With HSE06 ΔSCF on r²SCAN geometries, we obtain for the S_N–H_i complex in c-boron nitride (charge 0, atom: N with 4 B at 1.54 to 1.57 Å, 1.9 Å from the defect) (remark: such values missed their lab check) a core-level N 1s binding-energy shift (relative to the perfect crystal) of -0.47 eV.
With HSE06 ΔSCF on r²SCAN geometries, we obtain for the B_Al–Hf_Al complex in aluminium nitride (AlN) (charge +1, atom: N with 1 B at 1.69 Å, 2 Al at 1.94 to 1.95 Å and 1 Hf at 2.05 Å, 1.7 Å from the defect) (remark: such values missed their lab check) a core-level N 1s binding-energy shift (relative to the perfect crystal) of 0.75 eV.
With HSE06 ΔSCF, we obtain for an N atom (bonded to 3 Ga at 1.87 to 1.94 Å and 1 Ge at 2.03 Å; bonded to the added Ge; 1.6 Å into the GaN from the interface at the Ga face (0001) of GaN) at a Ga dangling bond (backed by three N) with Ge in place of the Ga (charge 0; 0.4 Å into the GaN from the interface at the Ga face (0001) of GaN) in a stack of SiO2/GaN stack with interfaces on the polar GaN faces (remark: atoms' shifts narrowly missed their lab check; one small model of the interface) a core-level N 1s binding-energy shift (relative to the same atom without the defect) of -0.07 eV.
Calculations on an N atom (bonded to 4 Ga at 1.92 to 1.97 Å; 3.2 Å from the defect's centre; 3.5 Å into the GaN from the interface at the N face (000-1) of GaN) at an N vacancy (charge -1; 3.6 Å into the GaN from the interface at the N face (000-1) of GaN) in a stack of pseudomorphic Al0.25Ga0.75N/GaN(0001) with HSE06 ΔSCF (remark: atoms' shifts narrowly missed their lab check; one small model of the interface; the alloy is an ordered stand-in) yield a core-level N 1s binding-energy shift (relative to the mean line inside the GaN without the defect) of -0.64 eV.
With PBEsol ΔSCF on r²SCAN+rVV10 geometries, we obtain for an N atom (bonded to 2 C and Si, and to Al of the surface) of intact adsorbed SiH3(NMe2) on bare Al(111) surface (coverage = 0.91/nm2) (remark: not checked against measurements) a core-level N 1s binding-energy shift (relative to N bonded to 2 C and Si in gaseous SiH3(NMe2), after adding the adsorbate-free surface's work function) of -0.12 eV.
Calculations on an N atom (bonded to 2 Si at 1.67 to 1.74 Å and 1 Ga at 1.97 Å; 2.7 Å from the defect's centre; 1.2 Å into the amorphous Si3N4 from the interface at the Ga face (0001) of GaN) at an N vacancy (charge +1; 3.4 Å into the amorphous Si3N4 from the interface at the Ga face (0001) of GaN) in a stack of Si3N4 on the polar faces of GaN with r²SCAN ΔSCF on HSE06 geometries (remark: atoms' shifts narrowly missed their lab check; one small model of the interface; includes this model's interface dipole) yield a core-level N 1s binding-energy shift (relative to the mean line inside the GaN without the defect) of 0.43 eV.
Calculations on B on Ga's site next to Cd on Ga's site in wurtzite GaN in P63mc (charge -1, atom: N with 1 B at 1.57 Å, 2 Ga at 1.95 to 1.96 Å and 1 Cd at 2.21 Å, 1.6 Å from the defect) with HSE06 ΔSCF on r²SCAN geometries (remark: such values missed their lab check) yield a core-level N 1s binding-energy shift (relative to the perfect crystal) of -0.77 eV.
Calculations on an N atom (in a molecule with no bond to the surface; bonded to 3 C and Al) of intact adsorbed AlH3(NMe3) on silanol-terminated SiO2 (α-cristobalite, (101) face) with 4.9 single ≡Si–OH sites per nm² (coverage = 0.61/nm2) with PBEsol ΔSCF on r²SCAN+rVV10 geometries (remark: not checked against measurements) yield a core-level N 1s binding-energy shift (relative to N bonded to 3 C and Al in gaseous AlH3(NMe3)) of 0.15 eV.